Calculated properties

Within LDA (VWN), Co3Zn (P4/mmm) is found to have a net moment of 1.08 μB per atom.
A (10-11) slab of Co3Cu2 (R-3m, #166) (thickness t = 8.5 Å) was studied in optB88-vdW, where its net moment equals 0.99 μB per atom.
A sheet of Zr2VS4Te2 (Cm) (2 layers) was studied in r²SCAN+D3(BJ), where its net moment equals 0.16 μB per atom.
Within DFT-PBEsol, a (0 0 1) slab of Rh8Co (I4/mmm, #139) (thickness t = 5.6 Å) (remark: not the ground state; doubtful) is found to have a net moment of 0.23 μB per atom.
A (1 0 0) slab of melilite-type Ba2CuGe2O7 (thickness t = 4.2 Å) was studied in SOGGA, where its net moment equals 0.08 μB per atom.
A (0 1 0) slab of K2AuCoO4 (Amm2, #38) (thickness t = 8.8 Å) was studied in DFT-HSE06, where its net moment equals 0.25 μB per atom.
The (100) surface of Pt4Ni3Ga (I4/mmm) (5.8 Å film) was studied in HSE12s (remark: doubtful: the cells may be in different spin or electronic states, so their differences needn't come from the stated change), where its net moment equals 0.63 μB per atom.
VAsTe (Immm, #71) was studied in DFT-r2SCAN, where its net moment equals 0.34 μB per atom.
Within WC, a (1 1 1) slab of L12 Fe3Ni (Pm-3m, #221) (thickness t = 4.0 Å) is found to have a net moment of 2.22 μB per atom.
A (0 1 0) slab of Pt3Ni2Al (Cmmm, #65) (thickness t = 5.8 Å) was studied in DFT-HSE06 (remark: doubtful: the cells may be in different spin or electronic states, so their differences needn't come from the stated change), where its net moment equals 0.48 μB per atom.
Within EV93, the (101) surface of Cu2ZrF8 (I422) (14.1 Å film) is found to have a net moment of 0.18 μB per atom.
In experiments on CoFe (Pm-3m), the saturation moment per atom is 2.5 μB (0 K). Within DFT-PBEsol, CoFe (Pm-3m, #221) is found to have a net moment of 2.21 μB per atom.